Simulation summary

According to PBEsol ΔSCF on r2SCAN+rVV10 geometries, a surface O atom (bonded to H and 2 Hf; 0.6 Å below the adsorbate-free surface's top heavy atom) beside the adsorbed product of the step O-H* + Zr(NMe2)4 → O-Zr(NMe2)3* + HNMe2 on hydroxylated m-HfO2(-111) termination (per nm²: 2.3 terminal OH, 2.3 μ-OH, 2.3 H2O) (coverage 0.76 per nm²) (remark: its lab check passed, but had no case like this; the product may have lower forms) has a core-level O 1s binding energy (from the vacuum level of the adsorbate-free surface, calibrated to one measured line) of 535.85 eV and a core-level O 1s binding-energy shift (relative to the substrate's own line) of 0.96 eV.
According to PBEsol ΔSCF on r2SCAN+rVV10 geometries, an O atom (bonded to C; one of 2 alike) of intact adsorbed tricarbonyl(1,3-cyclohexadiene)ruthenium on hydroxylated monoclinic ZrO2(-111) surface (4.5 bridging OH/nm²) (coverage 0.75 per nm²) (remark: its lab check passed, but had no case like this) has a core-level O 1s binding energy (from the vacuum level of the adsorbate-free surface, calibrated to one measured line) of 538.80 eV and a core-level O 1s binding-energy shift (relative to the substrate's own line) of 3.97 eV.